| crystal | symmetry | method | formation energy from the elements [eV atom⁻¹] |
|---|---|---|---|
| vanadium molybdenum zirconium nitride (V2MoZrN4) | #187 | r²SCAN+rVV10 | -1.11 |